Calculated properties

r2SCAN meta-GGA gives Al2C3N3Ti8 (P-3m1) (remark: metallic, and in good metals electrons carry most of the heat) a bulk modulus divided by modulus of rigidity of 1.28, a longitudinal sound velocity of 9.31 km s⁻¹, a shear wave velocity of 5.76 km s⁻¹, an average sound speed v_avg of 6.35 km s⁻¹, a T_Debye of 834 K and a minimum lattice thermal conductivity κ_min of 2.3 W/m·K.
r2SCAN meta-GGA gives AuBe3Ir2 (P4/mmm) a Fermi-level density of states g(EF) in the presence of SOC of 0.19 per eV per atom.
r2SCAN meta-GGA gives Nb2RhTi2 (I4/mmm) an absorption cross section per unit volume of a small sphere in water from 400 to 700 nm of 13 μm²/μm³ and an absorption cross section per unit volume of a small sphere in water from 700 to 1350 nm of 2.9 μm²/μm³.
r²SCAN shifted to the HSE06 gap predicts that MgHgO2 (C2/c) has a n (E ∥ b, λ = 589 nm) of 2.08, an index of refraction along c at a wavelength of 589 nm of 2.24 and a refractive index at 589 nm normal to the bc plane of 2.50.